NaIn$_{2}$Sn$_{3}$ [P$\bar{3}$m1, no. 164] / r2SCAN+rVV10, with independent particles / Im(ñ) of the film at 193 nm 1.83 / refractive index n of the film at 193 nm 0.37
ordered BeSnAs$_{1.5}$P$_{0.5}$ [C2, no. 5] / HSE06 / calculated minimum direct band gap 1.55 eV